| Compound | Symmetry | System | Functional | Result | lab value |
|---|---|---|---|---|---|
| Cr₂MoO₉ | Cmmm, no. 65 | - | PET-OMat-S (machine-learned potential) | lowest q = 0 optical phonon frequency ν_opt (minus sign if imaginary) -290.1 cm⁻¹ | - |
| SiC | P3m1 | -1.2% biaxial strain in the (10-10) plane | PBEsol | lowest q = 0 optical phonon frequency ν_opt (minus sign if imaginary) 162.1 cm⁻¹; mean high-frequency relative permittivity 7.084; directionally averaged long-wavelength refractive index 2.662 | unstrained SiC (3C, F-43m): electronic permittivity 6.52; unstrained SiC (moissanite, P63mc): refractive index 2.67 |
| Ta2TiW2C5 | C2/m | - | PET-OMAD-S (machine-learned potential) | lowest q = 0 optical phonon frequency ν_opt (minus sign if imaginary) 73.96 cm⁻¹ | - |
| TiYAl₂O₆ | Imm2, no. 44 | - | MACE-MPA-0+D3(BJ) (machine-learned potential) | lowest q = 0 optical phonon frequency ν_opt (minus sign if imaginary) -140.7 cm⁻¹ | - |